DFT results

DFT (r2SCAN) gives a tin substitutional on iron (SnFe) in CsCl-type FeSi (x_Sn = 25%) a density of states N(E) averaged over approximately E$_{F}$ ± 0.4 eV of 0.572 states/eV per atom. BEEF-vdW predicts that a neutral In vacancy (4-fold site) in Ni3In7 in Im-3m (40-atom cell) has a density of states N(E) averaged over approximately E$_{F}$ ± 0.4 eV of 0.382 states/eV per atom. r2SCAN+SOC predicts that an antimony substitutional on bismuth (SbBi) in BiGaPt$_{5}$ in P4/mmm (substituted fraction x = 1/4) has a density of states N(E) averaged over approximately E$_{F}$ ± 0.4 eV of 0.351 states/eV per atom. DFT (r2SCAN) gives YCuP in P63/mmc a density of states N(E) averaged over approximately E$_{F}$ ± 0.4 eV of 0.438 states/eV per atom. DFT (r2SCAN) predicts that a calcium substitutional on cobalt (CaCo) in C15 Co$_{2}$Ti (substituted fraction x = 1/16) has a density of states N(E) averaged over approximately E$_{F}$ ± 0.4 eV of 1.347 states/eV per atom. DFT (r2SCAN) predicts that Ir4Pt4CuNi5 in P-1 has a density of states N(E) averaged over approximately E$_{F}$ ± 0.4 eV of 1.061 states/eV per atom, a spin polarization P close to the Fermi level of -23.64 %, a largest local magnetic moment (spin contribution) of 1.022 μ_B and a mixing energy relative to Ir$_{2}$Pt$_{2}$Cu$_{3}$ and Ir$_{2}$Pt$_{2}$Ni$_{3}$ in the C2/m structure of 4.708 meV per atom. vdW-DF-cx predicts that K4PtP2 in R-3m has a density of states N(E) averaged over approximately E$_{F}$ ± 0.4 eV of 0.655 states/eV per atom. rev-vdW-DF2 gives a gallium substitutional on cadmium (GaCd) (next to 1 Se and 5 Te) in ordered CdSe$_{0.5}$Te$_{0.5}$ in P4/nmm (x_Ga = 12.5%) a density of states N(E) averaged over approximately E$_{F}$ ± 0.4 eV of 0.273 states/eV per atom. rVV10 predicts that a neutral Sn-on-Te antisite (site 2 of 2) in Sn4S3Se3Te2 in Pm (24-atom cell) has a density of states N(E) averaged over approximately E$_{F}$ ± 0.4 eV of 0.301 states/eV per atom. optB88-vdW predicts that La3SnO3 in P-1 (remark: doubtful) has a density of states N(E) averaged over approximately E$_{F}$ ± 0.4 eV of 0.230 states/eV per atom. hybrid DFT (HSE06) predicts that Zr6CoIn2 in P-62m has a density of states N(E) averaged over approximately E$_{F}$ ± 0.4 eV of 0.875 states/eV per atom. DFT (r2SCAN) gives a lithium substitutional on palladium (LiPd) (site 1 of 2) in alpha-Pd$_{3}$Nb (x_Li = 16.7%) a density of states N(E) averaged over approximately E$_{F}$ ± 0.4 eV of 0.582 states/eV per atom.